Crystal  Symmetry  System  Method  Remark  Substitution energy [eV]
In$_{5}$Ga$_{2}$As$_{2}$Sb$_{5}$  Cm  germanium atom occupying an indium lattice site (site 3 of 5), on 1 of 15 sublattice sites  rMS-RPBEl  doubtful: it includes the strain energy of another functional's geometry  0.8